Calculated properties

[WC] Tl2SeBr6 (space group I4/m): calculated largest gap near EF = 1.575 eV, calculated HOMO-LUMO gap = 1.575 eV
[DFT-HSE06] Ba2AgZn4Al3 (space group P-4m2), Pb on the Ag site, substituted fraction x = 1/4: DOS within ~0.4 eV of EF = 0.434 states/eV per atom
[DFT-PBEsol] NaRuPb2O6 (space group P21/c): magnetic moment per atom = 0.10 μ_B/atom
[SevenNet-0 (machine-learned potential)] V2AgO6 (space group P-1) (remark: without LO-TO splitting): ω_max(Γ) = 830 1/cm
[DFT-HSE06] ZrTi2Pd3GeSi2 (space group Cm): calculated energy gap = 1.02 eV
[DFT-PBEsol] Au3Ag2In (space group P-6m2), neutral In vacancy, 24-atom simulation cell, with respect to the elemental phases (remark: doubtful): formation enthalpy = -0.04 eV
[SG4] VPt4Pd2 (space group C2/m): DOS within ~0.4 eV of EF = 1.040 states/eV per atom
[DFT-PBEsol] Ta3WRu2 (space group P4/mmm), neutral Ru vacancy, 24-atom cell, from the pure elements: formation enthalpy = 2.19 eV
[DFT-HSE06] Mo2PtC (space group P-3m1), B on the C site, substituted fraction x = 1/9: substitution energy E_sub = -0.23 eV
[optB86b-vdW] Ag6InSn (space group P-6m2), neutral Sn self-interstitial, calculated in a cell of 24 atoms (remark: doubtful): DOS within ~0.4 eV of EF = 0.278 states/eV per atom
[DFT-r2SCAN] Co6AlGe (space group P4/mmm), neutral Ge-on-Al antisite, 32-atom cell, from the pure elements (remark: doubtful: it includes the strain energy of another functional's geometry): formation enthalpy = 0.77 eV
[DFT-PBEsol] SrPdP (space group P-6m2), neutral H interstitial, calculated in a cell of 24 atoms (remark: doubtful): DOS within ~0.4 eV of EF = 0.384 states/eV per atom
[DFT-HSE06] InAl4As3Sb2 (010) (space group Cm), 8.4 Å thick: surface energy γ = 0.62 J/m2
[SCAN] GaAlNP (space group P3m1): calculated HOMO-LUMO gap = 0.000 eV
[rMS-RPBEl] Ti4AuAsN2 (space group P-6m2), Ge on the As site, substituted fraction x = 1/4 (remark: doubtful: it includes the strain energy of another functional's geometry): substitution energy E_sub = 0.52 eV
[DFT-r2SCAN] Sr3RhC3P2N (space group Pm): volume = 21.6 Å³ per atom
[WC] Y3RhPd2Ga3 (space group P-62m): calculated energy gap = 0.00 eV
[DFT-PBEsol] Al2GaB3N6 (space group P31m): ε(0) = 10.4
[DFT-PBEsol] AgIn6Au5Sn3 (space group P1), neutral Au-on-In antisite defect (site 5 of 6), calculated in a cell of 30 atoms: DOS within ~0.4 eV of EF = 0.350 states/eV per atom
[DFT (LDA)] Y3Cu (110) (space group P4/mmm), 4.9 Å thick: DOS within ~0.2 eV of EF = 1.615 states/eV per atom
[DFT-HSE06] Cd3S2Te (space group P63mc): calculated minimum vertical band gap = 0.821 eV
[AM05] KNaS (space group P4/nmm), neutral K vacancy, calculated in a cell of 24 atoms: M_tot per cell = 0.975 Bohr magnetons, highest spin magnetic moment among all atomic sites = 0.150 Bohr magnetons
[DFT-r2SCAN] L12 VPd3 (111), 4.4 Å thick: highest spin magnetic moment among all atomic sites = 2.041 Bohr magnetons
[DFT-PBEsol] BaPdCuGa2 (110) (space group P4/nmm), 6.5 Å thick: work function φ = 3.15 eV
[DFT-HSE06] In5N3P2 (space group R3m), neutral P vacancy (site 1 of 2), 30-atom cell, from the pure elements (remark: doubtful: it includes the strain energy of another functional's geometry): formation enthalpy = 0.75 eV
[DFT-r2SCAN] CaThI6 (space group C2/m), two-dimensional crystal, 1 ML: electron affinity = 3.42 eV
[PET-OMat-S (machine-learned potential)] BaFeCuGa5 (space group C2/m): Voigt–Reuss–Hill shear modulus = 34.10 GPa, VRH-averaged elastic modulus E = 85.17 GPa, frequency of the highest optical mode at Γ in the computed cell = 290.1 1/cm, mixing enthalpy with respect to Immm BaFe2Ga5 and Immm BaCu2Ga5 = -3.268 meV per atom, Poisson's ratio νH in the Hill approximation = 0.249, speed of sound (longitudinal, polycrystalline) = 3.957 km s⁻¹
[HSE12s] Mg5Ga2 (001) (space group C2/c), 11.3 Å thick: work function φ = 3.85 eV
[DFT-r2SCAN] Cr2WMoC4 (space group Pmm2), Co on the Cr site (site 2 of 2), substituted fraction x = 1/8: cell length a = 2.737 Å, unit cell dimension b = 2.821 Å, lattice constant c = 9.684 Å, average distance from the impurity site to the 6 nearest atoms = 2.122 Å, ΔV_atom/V_atom = -0.063 %
[DFT-r2SCAN] V5Sb4 (space group I4/m), Mo substituting for V (12-fold site), 1 in 15: cell length a = 9.848 Å, lattice constant c = 3.466 Å, average distance from the impurity site to the 12 nearest atoms = 2.798 Å, ΔV_atom/V_atom = 0.459 %
[DFT-PBEsol] Sn2Ge3SeTe4 (11-20) (space group R3m), 8.5 Å thick: electron affinity = 4.10 eV
[PET-OMAD-S (machine-learned potential)] Mg2RhSi (space group P6_3/mmc): volume = 16.4 Å³ per atom